formula; symmetry; method; calculated band gap [eV]
PbLuMn2Te8; P4mm; r2SCAN+rVV10; 0.00